Simulation summary

Task: estimate the DD-PBE0 on HSE06 geometries result for a defect pair of a missing O atom and a missing Y atom in bixbyite Y2O3 (charge 0, spin 1/2, on the Y site with 6 O at a mean 2.28 Å, about C1 symmetry, nucleus: O with 4 Y at 2.28 to 2.32 Å, 2.81 Å from the atom with the most spin) (remark: this charge is never the stable one).
Answer: isotropic ¹⁷O hyperfine coupling a -13.4 MHz, axial ¹⁷O hyperfine coupling b (A∥ = a + 2b) -9.95 MHz, quadrupole coupling eQVzz/h of ¹⁷O 0.92 MHz and net spin on the atom (in its Voronoi cell) 0.055 electrons

Q: What does RPBE//rev-vdW-DF2 give for the surface reaction MoBr2(ads) + H(ads) → MoBr(ads) + HBr(ads) on Si-terminated hexagonal MoSi2(10-11) (remark: this method puts whole depositions too far uphill)?
A: The reaction energy (each species adsorbed separately) is 0.98 eV.

Task: estimate the r²SCAN+rVV10 on rev-vdW-DF2 geometries result for an ordered monolayer of the aminosilane C15H35NOSi (O-H* + R-SiMe2(NMe2) → O-SiMe2R* + HNMe2, R = 11-hydroxyundecyl) on hydroxylated α-Al2O3(0001) (15.3 bridging OH/nm²) (remark: not checked against measurements; a small difference, which magnifies errors).
Answer: reaction energy per added molecule (on going from 2.04 to 2.56 per nm², negative if favourable) -1.1 eV and reaction energy per added molecule (on going from 2.56 to 3.41 per nm², negative if favourable) 2.1 eV

Q: What does r²SCAN-D4/SMD//B3LYP-D4 give for the aqueous cleavage of the Hf-O bond of HfF3-OHf(OH)3 (a cluster model of HfO2) by HF2⁻ (3 further explicit waters, etchant at 1 mol/L, a path on which the metal first binds the new group) (remark: this method missed its lab check; the change with temperature is unreliable; the metal has fewer neighbors than in many solids, so may react far more easily than its film; the metal may hold too few waters; ωB97M-V's barriers on metals are below measured ones; forms with a further bridge, which can be much lower, were left out)?
A: The log10 of the Eyring rate per bond in s⁻¹ (80 °C, 1 mol/L of etchant) is 4.7.

Q: What does HSE06 (partly with r²SCAN force constants) + T-matrix and Boltzmann transport give for interstitial H in zinc-blende AlP (F-43m) (charge -1, no free-carrier scattering, 1e20 defects/cm³) (remark: the same calculation in r2SCAN missed its lab check on dopants that give free carriers; the defect's scattering is probably a little low; rough, as an atom is too loosely held to be harmonic)?
A: The lattice thermal conductivity at 200 K is 61.6 W/(m K), the lattice thermal conductivity at 400 K is 36.2 W/(m K) and the lattice thermal conductivity at 600 K is 25.9 W/(m K).

Task: estimate the rev-vdW-DF2 result for the band of the symmetric Si-C stretch of CH3 bonded to Si (one mode per cell) at the reacting site after the step SiMe3(NMe2) → SiMe3* + NMe2* on O-covered W(110) (2×1, 0.5 ML, threefold hollows) (simulation cell of 1.1 nm²) (remark: such values missed their lab check in r2SCAN+rVV10; the product may have lower forms).
Answer: harmonic wavenumber 606 cm-1

Q: What does RPBE on r²SCAN geometries give for an K atom occupying an Hf site in amorphous Hf41Si11N48 (site average) (remark: not checked against measurements; a learned potential made the glass; some hops differ from the host atom's; sites were chosen for an easy hop of the host's atom)?
A: The binding energy to a neighbouring Hf vacancy (positive if they attract) is 0.40 eV.

Task: estimate the r²SCAN ΔSCF on r²SCAN+rVV10 geometries result for a C atom (in C7H14HfN3; bonded to 3 H and N; one of 2 alike) of the adsorbed product of the step O-Hf(C5H5)(NMe2)2* + N2H4 → O-Hf(C5H5)(NMe2)(NHNH2)* + HNMe2 (earlier: HfCp(NMe2)3 binds at O-H and loses NMe2 as HNMe2) on α-cristobalite SiO2(101) with 4.9 Q³ silanols/nm² (θ = 0.61 nm⁻²) (remark: its lab check passed, but had no case like this; the product may have lower forms).
Answer: core-level C 1s binding energy (from the vacuum level of the adsorbate-free surface, calibrated to one measured line) 291.14 eV

Task: estimate the HSE06 on r²SCAN geometries result for In2O3 (Ia-3) with Re on 3.12% of the In sites (9.5×10²⁰ cm⁻³) (periodic array of neutral dopants, site beside 6 O, at the undoped r2SCAN lattice, site symmetry -3, no spin-orbit coupling) (remark: this method missed its lab check).
Answer: Fermi level above the valence band edge 3.767 eV, rise of the absorption edge 1.181 eV, optical effective mass of the electrons 0.383 m_e and unscreened plasma energy 1.85 eV

Task: estimate the HSE06 result for Ag substituting for Zr in m-ZrO2 (0 charge state, S = 1/2, symmetry close to C1) (remark: a lower, rearranged state exists).
Answer: net spin on all the Ag atoms 0.00 electrons, net spin on all the O atoms 1.03 electrons and net spin on all the Zr atoms -0.03 electrons

Q: What does ωB97M-V/SMD//B3LYP-D4 give for the aqueous oxidation of the Si-H bond of SiH(CH3)2-H (a cluster model of hydrogen-rich SiC or SiCO) by HO2⁻ (3 further explicit waters, etchant at 1 mol/L, one-step oxidation) (remark: this method missed its lab check)?
A: The electronic energy of the reactant complex relative to the separated reactants is -18.3 kJ/mol, the electronic energy of the transition state relative to the separated reactants (Si-O forms, H-O forms, Si-H breaks, O-O breaks and H transfer) is 43.5 kJ/mol and the electronic energy of the product complex relative to the separated reactants is -478.5 kJ/mol.

Q: What does HSE06 on r²SCAN geometries give for an O atom (bonded to 1 In, 1 Ga and 2 Zn; 3.48 Å from the defect) at interstitial H (charge +1; as a hydroxyl; nearest metals Zn at 2.4 Å, In at 2.6 Å, In at 2.7 Å, Zn at 2.9 Å and Zn at 3.0 Å) in amorphous oxide with a metal composition of In:Ga:Zn = 1:1:2 (remark: such values missed their lab check; a learned potential made the glass)?
A: The quadrupole coupling C_Q of ¹⁷O is -1.59 MHz.

Task: estimate the PBEsol result for a (001) superlattice of perovskite SrTiO3 and SrHfO3 (3 and 1 cation planes in turn, stress-free, space group Pc, pseudocubic axes a ≤ b) (remark: not checked against measurements; functionals disagree on how polar it is; the cell is polar, so this may be a frozen ferroelectric's response; its symmetry isn't settled; omits the quantum motion that keeps real SrTiO3 non-polar).
Answer: ionic polarization from formal charges 15.6 μC/cm²

Q: What does HSE06-D3(BJ) on r²SCAN+rVV10 geometries give for a bilayer of GaSe-type Ga2SSe (S-Ga-Ga-Se from the bottom) in AbbA AccA stacking (sites lettered from the bottom, anions in capitals) (remark: not checked against measurements)?
A: The electrostatic potential step (vacuum above minus below) is 447.2 mV.

Task: estimate the HSE06 on r²SCAN geometries result for an O atom (bonded to 4 In; 3.48 Å from the defect) at an O vacancy (charge 0; the missing O was bonded to 3 In and 1 Zn; nearest metals In at 1.6 Å, Zn at 1.8 Å, In at 2.0 Å, In at 2.9 Å and In at 3.7 Å) in indium zinc oxide (amorphous, 2 In per 1 Zn) (remark: such values missed their lab check; a learned potential made the glass; includes a lasting rearrangement of the glass).
Answer: quadrupole coupling C_Q of ¹⁷O 3.54 MHz

Task: estimate the HISS result for vanadium substituting for Ga in beta-Ga2O3 (Ga site surrounded by 6 O atoms averaging 2.00 Å away, m_tot(q = +2) = 0 μB, m_tot(q = +1) = 1 μB, q = +2 not in its ground-state configuration) (remark: this method missed its lab check).
Answer: transition level above valence band (+2/+1) 1.11 eV and transition level below conduction band (+2/+1) 4.28 eV